C18H13AuFP [P-1] by r2SCAN+rVV10 -> mean electron effective mass 2.50 m_e
Mg2ScTaN4 [P2/m] by HSE06 -> calculated band gap 1.4 eV
Cr4ZnGaC2 [P-6m2] by r²SCAN -> field gradient Vzz (Zn) -10.0 ×10²¹ V/m², field gradient's asymmetry (Zn) 0.00, quadrupole coupling size (Zn) 29.5 MHz, highest NQR line (Zn) 8.85 MHz, field gradient Vzz (Ga) -15.0 ×10²¹ V/m², field gradient's asymmetry (Ga) 0.00
Co3B [Pnma] by r²SCAN -> mean Bader charge (Co) 0.15 e, mean Bader charge (B) -0.45 e
β-HgCrO4 by r²SCAN -> gap slope with pressure -14.9 meV/GPa, calculated gap slope with log volume 0.66 eV, calculated least direct gap slope with log volume 0.68 eV, hydrostatic bulk modulus 44.5 GPa
SrCoRhGe2 [I-4m2] by r²SCAN -> quadrupole coupling size (Ge) 35.2 MHz, highest NQR line (Ge) 5.86 MHz
Sr2RhP [R3m] by r2SCAN+rVV10 -> unscreened plasma energy of free electrons 3.56 eV, least unscreened plasma energy over polarisations 0.55 eV, lowest plasmon 11.37 eV, plasmonic quality −ε1/ε2 at 633 nm 0.24, sunlight absorbed by an opaque piece 46 %, daylight through a 10 nm film 53 %
Rb4Ta2S11 [Pca21] by r2SCAN+rVV10 -> formation energy -1.1 eV/atom